Simulation summary

With WC, we obtain for the Na4SnSe4 (001) surface (space group P-421c, No. 114) (7.3 Å thick film) a conduction band minimum below the vacuum level of 4.00 eV. With HSE, we obtain for the InAl2As3 (100) surface (space group Pmn21, No. 31) (4.1 Å thick film) a conduction band minimum below the vacuum level of 3.46 eV. Calculations on the RbGeF2Cl (010) surface (space group P21/m, No. 11) (12.0 Å thick film) with GGA-PBEsol yield a conduction band minimum below the vacuum level of 2.48 eV. Calculations on a sheet of Ge4SSe2Te (space group Pm, No. 6) (2-layer stack) with r2SCAN+rVV10+SOC (remark: doubtful) yield a conduction band minimum below the vacuum level of 3.54 eV. With GGA-PBEsol, we obtain for the MgZnTe2 (010) surface (space group Pna21, No. 33) (13.3 Å thick film) a conduction band minimum below the vacuum level of 3.34 eV. Calculations on the RaSr2F6 (100) surface (space group I4/mmm, No. 139) (8.4 Å thick film) with HSE12 yield a conduction band minimum below the vacuum level of 0.70 eV. Calculations on a sheet of CdHgTe2 (space group P21/c) (3 layers) with HSE12 yield a conduction band minimum below the vacuum level of 4.16 eV. Calculations on the Pb4S3Se (010) surface (space group P21/m, No. 11) (10.5 Å thick film) with HISS+SOC yield a conduction band minimum below the vacuum level of 3.95 eV. With BLYP, we obtain for the CaCu4P2 (001) surface (space group P42/mnm, No. 136) (3.7 Å thick film) a conduction band minimum below the vacuum level of 3.06 eV. With GGA-PBEsol, we obtain for the (001) surface of BaSn2Te3 (space group C2/c) (8.7 Å film) a conduction band minimum below the vacuum level of 3.39 eV. With GGA-PBEsol, we obtain for the Ga3N2P (11-20) surface (space group P3m1, No. 156) (5.1 Å thick film) a conduction band minimum below the vacuum level of 4.42 eV. Calculations on a sheet of NbReS4 (space group P-1, No. 2) (1 ML) with rVV10 yield a conduction band minimum below the vacuum level of 5.89 eV.